Simulation summary

Ti7TaC4 (space group R3m); DFT (PBEsol); mean density of states in a window of roughly ±0.4 eV centred on EF: 0.574 states/eV per atom
Al2Pd9Ti (space group P4/mmm, no. 123), Pd_Al^×, 48-atom cell; HSE06 hybrid DFT; mean density of states in a window of roughly ±0.4 eV centred on EF: 0.492 states/eV per atom
Ni3PtCo4 (space group Pmma, no. 51); HSE06 hybrid DFT; mean density of states in a window of roughly ±0.4 eV centred on EF: 0.340 states/eV per atom; spin polarization around the Fermi energy: -40.90 %; largest single-site spin moment (m_max): 2.230 μB
Hf2N (dihafnium nitride) (space group Pnnm, no. 58), H_i^×, 24-atom cell; HSE12s; mean density of states in a window of roughly ±0.4 eV centred on EF: 0.313 states/eV per atom
AlAgZr (space group P31m, no. 157); HSE06 hybrid DFT; mean density of states in a window of roughly ±0.4 eV centred on EF: 0.331 states/eV per atom
Au2Nb5Zr (space group P-4m2, no. 115); revTPSS; mean density of states in a window of roughly ±0.4 eV centred on EF: 1.070 states/eV per atom
Mg3La4Y (space group P4/mmm), Sr substituting for La (13-fold site), 1 in 16; r2SCAN meta-GGA; mean density of states in a window of roughly ±0.4 eV centred on EF: 1.154 states/eV per atom
MnPd2In (space group Fm-3m), Mg substituting for Mn, 1 in 8; DFT (PBEsol); mean density of states in a window of roughly ±0.4 eV centred on EF: 0.486 states/eV per atom; spin polarization around the Fermi energy: -23.87 %; total magnetic moment per cell: 29.37 μB; largest single-site spin moment (m_max): 3.985 μB
Pd4SeS7 (space group P3m1, no. 156); rVV10; mean density of states in a window of roughly ±0.4 eV centred on EF: 0.365 states/eV per atom; mixing energy relative to PdSe2 and PdS2 in the P-3m1 structure: 1.821 meV/atom
Sc2Ge3S3Te3 (space group R3m, no. 160), P_S (site 3 of 3), 16.7% P; SOGGA; mean density of states in a window of roughly ±0.4 eV centred on EF: 0.284 states/eV per atom
SnMo3Nb3Ge (space group R3, no. 146), Ge_Sn^×, 32-atom cell; HSE06 hybrid DFT; mean density of states in a window of roughly ±0.4 eV centred on EF: 0.330 states/eV per atom
Co2CsSe2 (space group I4/mmm, no. 139), Zn_Co, 10% Zn; DFT (PBEsol); mean density of states in a window of roughly ±0.4 eV centred on EF: 0.832 states/eV per atom; spin polarization around the Fermi energy: 2.86 %; total magnetic moment per cell: 10.13 μB; largest single-site spin moment (m_max): 1.110 μB
Zr3Ti2O5 (space group C2/m); vdW-DF (remark: doubtful: the average over energy may be far from the value at the Fermi level itself, and can even change the other way); mean density of states in a window of roughly ±0.4 eV centred on EF: 0.445 states/eV per atom
Pd2LaO4 (space group I4_1/a, no. 88), O_i^×, 28-atom cell; DFT (PBEsol); mean density of states in a window of roughly ±0.4 eV centred on EF: 0.520 states/eV per atom
V2Cl3Br3 (space group P-62m), Ti substituting for V, 25% Ti; r2SCAN+D3(BJ); mean density of states in a window of roughly ±0.4 eV centred on EF: 0.398 states/eV per atom; spin polarization around the Fermi energy: 98.11 %; total magnetic moment per cell: 6.998 μB; largest single-site spin moment (m_max): 2.127 μB
Zn2Ag5Mg5 (space group C2/m, no. 12), Ga_Zn, 1 in 6; SOGGA11; mean density of states in a window of roughly ±0.4 eV centred on EF: 0.322 states/eV per atom
GaGe2Sb (space group I-42d, no. 122), v_Sb^×, 32-atom cell; r2SCAN+D3(BJ); mean density of states in a window of roughly ±0.4 eV centred on EF: 0.184 states/eV per atom
CdI2-type zirconium ditelluride, K_Zr, 1 in 9; OFR2; mean density of states in a window of roughly ±0.4 eV centred on EF: 0.376 states/eV per atom
PdTi2N (space group R-3m, no. 166), Ti_Pd^×, 28-atom cell; DFT-LDA (remark: doubtful: the average over energy may be far from the value at the Fermi level itself, and can even change the other way); mean density of states in a window of roughly ±0.4 eV centred on EF: 0.729 states/eV per atom
Al3MoNb2N6 (space group P3m1, no. 156), Nb_Al^× (site 1 of 3), 48-atom cell; DFT (PBEsol); mean density of states in a window of roughly ±0.4 eV centred on EF: 0.438 states/eV per atom
Mg4PtSi2 (space group R-3m), Al substituting for Pt, 1 in 4; MS-B86bl; mean density of states in a window of roughly ±0.4 eV centred on EF: 0.279 states/eV per atom
CoIr3Ni3Ru5 (space group Imm2, no. 44); vdW-DF2; mean density of states in a window of roughly ±0.4 eV centred on EF: 1.335 states/eV per atom; spin polarization around the Fermi energy: -6.92 %; largest single-site spin moment (m_max): 1.039 μB
GaCuZr (space group P-6m2, no. 187), Ga_Zr^× (site 2 of 2), 36-atom cell; DFT (PBEsol); mean density of states in a window of roughly ±0.4 eV centred on EF: 0.502 states/eV per atom
IrHfCa (space group P4/nmm, no. 129), Ti_Hf, 1 in 8; HSE06 hybrid DFT; mean density of states in a window of roughly ±0.4 eV centred on EF: 0.752 states/eV per atom